DFT results

SnIrS (P21/c) / DFT (r2SCAN) / electron DOS effective mass: 2.5 m₀ / Nc at 300 K: 9.8e+19 per cm³ / gap to the next-higher conduction band: 0.00 eV / effective mass of a hole (m*h): 0.40 m₀ / density of states effective mass of holes: 0.48 m₀ / 300 K effective density of valence-band states NV: 8.3e+18 per cm³